reaction S(O)$_{2}$(OH)(OOH) + SiF$_{2}$(OH)(CH$_{2}$SiH$_{3}$) → H$_{2}$SO$_{4}$ + SiF$_{2}$(OH)(OCH$_{2}$SiH$_{3}$) in aqueous solution, 1 M in pure H2O, no dissociation, no explicit solvent waters; ωB97M-V/SMD//B3LYP-D4 (remark: checked against only a few measurements); Gibbs free energy of reaction at 25 °C -318.2 kJ mol⁻¹; reaction electronic energy -323.3 kJ mol⁻¹
the aqueous reaction HOCl + SiH(GeH3)3 → HCl + SiH(GeH3)2(OGeH3), undissociated molecules at 1 mol/L in pure water, no explicit solvent; PBE0-D3(BJ)/SMD//B3LYP-D4 (remark: checked against only a few measurements); Gibbs free energy of reaction at 25 °C -303.2 kJ mol⁻¹
the aqueous reaction HOCl + SiH(OH)3 → HCl + Si(OH)4, undissociated molecules at 1 mol/L in pure water, no explicit solvent; PBE0-D3(BJ)/SMD//B3LYP-D4 (remark: checked against only a few measurements); Gibbs free energy of reaction at 25 °C -356.6 kJ mol⁻¹
the aqueous reaction H2O2 + [Si(OH)3(OB(OH)3)]⁻ → Si(OH)3(OOH) + [B(OH)4]⁻, undissociated molecules at 1 mol/L in pure water, no explicit solvent; r²SCAN-D4/SMD//B3LYP-D4 (remark: checked against only a few measurements; continuum solvation is poor at so high a charge); Gibbs free energy of reaction at 25 °C 33.8 kJ mol⁻¹
reaction HOCl + SiH(OH)$_{2}$(SiH$_{3}$) → HCl + Si(OH)$_{3}$(SiH$_{3}$) in aqueous solution, 1 M in pure H2O, no dissociation, no explicit solvent waters; LC-ωPBE-D3(BJ)/SMD//B3LYP-D4 (remark: checked against only a few measurements); Gibbs free energy of reaction at 25 °C -368.0 kJ mol⁻¹
aqueous-phase reaction SiF$_{3}$(Si(GeH$_{3}$)$_{3}$) + H$_{2}$O$_{2}$ -> SiF$_{3}$(OSi(GeH$_{3}$)$_{3}$) + H$_{2}$O, 1 M in pure H2O, no dissociation, no explicit solvent waters; ωB97M-V/C-PCM//B3LYP-D4 (remark: checked against only a few measurements); Gibbs free energy of reaction at 25 °C -504.1 kJ mol⁻¹
the aqueous reaction H2O2 + Si(OH)3(OIn(OH)2(H2O)) → In(OH)2(OOH)(H2O) + Si(OH)4, undissociated molecules at 1 mol/L in pure water, no explicit solvent; PBE0-D3(BJ)/SMD//B3LYP-D4 (remark: checked against only a few measurements); Gibbs free energy of reaction at 25 °C 25.5 kJ mol⁻¹
reaction H$_{2}$O$_{2}$ + SiF(OH)(GeH$_{3}$)$_{2}$ → H$_{2}$O + SiF(OH)(GeH$_{3}$)(OGeH$_{3}$) in aqueous solution, 1 M in pure H2O, no dissociation, no explicit solvent waters; ωB97M-V/SMD//B3LYP-D4 (remark: checked against only a few measurements); Gibbs free energy of reaction at 25 °C -474.9 kJ mol⁻¹; reaction electronic energy -488.5 kJ mol⁻¹
aqueous-phase reaction SiF$_{3}$(Ge(GeH$_{3}$)$_{3}$) + H$_{2}$O$_{2}$ -> SiF$_{3}$(OGe(GeH$_{3}$)$_{3}$) + H$_{2}$O, 1 M in pure H2O, no dissociation, no explicit solvent waters; LC-ωPBE-D3(BJ)/SMD//B3LYP-D4 (remark: checked against only a few measurements); Gibbs free energy of reaction at 25 °C -440.9 kJ mol⁻¹
the aqueous reaction HF + Al(OH)2(AsH2)(H2O) → AsH3 + AlF(OH)2(H2O), undissociated molecules at 1 mol/L in pure water, no explicit solvent; LC-ωPBE-D3(BJ)/SMD//B3LYP-D4 (remark: checked against only a few measurements; the continuum hydrates HF too weakly); Gibbs free energy of reaction at 25 °C -134.8 kJ mol⁻¹
aqueous reaction H3PO4 + [Si(O)(OSiH3)3]⁻ → [Si(O)(OSiH3)2(OP(O)(OH)2)]⁻ + SiH3(OH), 1 M in pure H2O, no dissociation, no explicit solvent waters; PBE0-D3(BJ)/SMD//B3LYP-D4 (remark: checked against only a few measurements); Gibbs free energy of reaction at 25 °C -65.7 kJ mol⁻¹
reaction H$_{3}$PO$_{4}$ + Ti(OH)(OSiH$_{3}$)$_{3}$ → Ti(OH)(OSiH$_{3}$)$_{2}$(OP(O)(OH)$_{2}$) + SiH$_{3}$(OH) in aqueous solution, 1 M in pure H2O, no dissociation, no explicit solvent waters; ωB97M-V/C-PCM//B3LYP-D4 (remark: checked against only a few measurements); Gibbs free energy of reaction at 25 °C 15.3 kJ mol⁻¹
reaction HOCl + Ge(GeH$_{3}$)$_{4}$ → HCl + Ge(GeH$_{3}$)$_{3}$(OGeH$_{3}$) in aqueous solution, 1 M in pure H2O, no dissociation, no explicit solvent waters; PBE0-D3(BJ)/SMD//B3LYP-D4 (remark: checked against only a few measurements); Gibbs free energy of reaction at 25 °C -228.9 kJ mol⁻¹
the aqueous reaction CH3COOH + Si(OH)3(N(SiH3)2) → Si(OH)3(OC(O)(CH3)) + SiH3(NHSiH3), undissociated molecules at 1 mol/L in pure water, no explicit solvent; LC-ωPBE-D3(BJ)/SMD//B3LYP-D4 (remark: checked against only a few measurements); Gibbs free energy of reaction at 25 °C -10.2 kJ mol⁻¹
reaction NH$_{2}$OH + SiH$_{2}$(OH)(SbH$_{2}$) → SiH$_{2}$(OH)(ONH$_{2}$) + SbH$_{3}$ in aqueous solution, 1 M in pure H2O, no dissociation, no explicit solvent waters; LC-ωPBE-D3(BJ)/SMD//B3LYP-D4 (remark: checked against only a few measurements); Gibbs free energy of reaction at 25 °C -64.4 kJ mol⁻¹
the aqueous reaction H2O + [SiF3(OAl(OH)3)]⁻ → SiF3(OH) + [Al(OH)4]⁻, undissociated molecules at 1 mol/L in pure water, no explicit solvent; DLPNO-CCSD(T)/CBS//B3LYP-D4 plus ωB97M-V/SMD solvation (remark: checked against only a few measurements); Gibbs free energy of reaction at 25 °C 42.7 kJ mol⁻¹